Formula	Symmetry	Case	Method	Remark	Result
tantalum nitride	#189	S hopping between interstitial positions, at the rate-limiting saddle point for three-dimensional migration, S adjacent to 5 Ta and 4 N, host N shifted off the lattice sites, while at equilibrium S replaces one N and pushes it out	r2SCAN	-	Bader charge on S -1.07 e; S Bader volume 14.0 Å³
rhodium	#225	cleavage fracture on a (111) plane decorated with S_Rh substitutional defects, S at the cleaved surface after relaxation, S areal density 4.0 nm⁻², i.e. 1 per 4 in-plane primitive cells, uncharged cell, interlayer spacing 2.19 Å at the cut	r2SCAN	r2SCAN probably overstates the clean faces' magnetism	Bader charge on S -0.33 e; minimum S-Rh distance 2.26 Å; height of sulfur relative to the outermost substrate atom 0.10 Å
Si(100)-(2×1) with two F atoms per dimer, one at each end	-	S atom (in F4S, which has no bond to the surface; bonded to 4 F) of reacted SF6 (split into F4S (with no bond to the surface) and 2 × F (on Si)), surface concentration Γ = 0.85 nm⁻²	r2SCAN on r2SCAN+rVV10 geometries	other products may be lower	ground-state q_Bader(S) 2.63 e
monoclinic hafnium oxide	#14	nearest-neighbor S_O–La_Hf pair, charge -1, on the O site with 3 Hf at 2.04 to 2.14 Å, atom: S with 4 Hf at 2.40 to 3.21 Å, 9 O at 2.64 to 3.08 Å and 1 La at 2.76 Å, part of the defect	r2SCAN	-	S Bader charge q (ground state) -1.15 e
2H-tungsten disulfide	#194	nearest-neighbor V_W–Nb_W pair, 2H polytype, experimental lattice constants, charge state -1	r2SCAN	-	⟨q_Bader⟩ over 2 S atoms at 1.9 Å from the defect centre -0.67 e; q_Bader(W) for one atom 2.7 Å from the defect center 1.43 e; q_Bader(S) at 2.9 Å from the defect centre (mean of 2 atoms, lower-valued of 2 distinct sets there) -0.73 e; average Bader charge of 2 S atoms 2.9 Å from the defect center (higher-valued of 2 types at that distance) -0.61 e; q_Bader(S) for one atom 3.6 Å from the defect center -0.61 e; q_Bader(S) at 3.7 Å from the defect centre (mean of 2 atoms, lower-valued of 2 distinct sets there) -0.73 e
2H-molybdenum disulfide	-	nearest-neighbor Ti_Mo–Cl_S pair, 2H polytype, experimental lattice constants, charge state -1	r2SCAN	-	q_Bader(S) for one atom 4.1 Å from the defect center -0.64 e
zinc-blende ZnS	F-43m	Na on Zn's site next to a vacancy of S, charge +1, atom: S with 3 Zn at 2.28 to 2.30 Å and 1 Na at 2.63 Å, 2.6 Å from the defect	r2SCAN	-	S Bader charge q (ground state) -1.01 e; change in S Bader charge relative to the perfect crystal -0.07 e
hydroxylated (111)-oriented slab of bixbyite Y2O3 with 3.1 bridged OH groups per nm²	-	S atom (in CH3O3S; bonded to 3 O and C) of the adsorbed product of the step OH* + MeSO3H → O3SMe* + H2O, surface concentration Γ = 0.52 nm⁻²	r2SCAN on r2SCAN+rVV10 geometries	the product may have lower forms	ground-state q_Bader(S) 3.25 e; Bader atomic charge q(S) in the core-hole final state, hole charge counted 2.42 e; gain in QTAIM electron population of the adsorbate due to the core hole (exaggerates the charge transfer) 0.13